Calculated properties

LaNi2Sb2 in P4/nmm; r²SCAN; reflectance trough wavelength 390 nm; reflectivity at the dip wavelength 39 %
HfSnO4 in Cmmm; GW (G0W0 from r2SCAN); calculated smallest valence-to-conduction band separation at the same k-point 4.65 eV; renormalisation factor Z at the valence-band maximum 0.77; quasiparticle renormalization factor Z at the CBM 0.84; bandgap calculated with spin–orbit coupling (SOC) 4.65 eV; calculated minimum vertical band gap in the presence of SOC 4.65 eV
Sc3Co6P5 in Pmmn; r²SCAN; magnetic polarization J 0.019 T; electron spin polarisation at ε_F 20 %
ZrTaNb4 in C2/m; r²SCAN; modulus of elasticity in shear 24.7 GPa; Young modulus 70.3 GPa; Poisson ratio 0.42; D_calc 9.50 g/cm³; modulus of hydrostatic compression 155 GPa; Ranganathan–Ostoja-Starzewski anisotropy index 2.7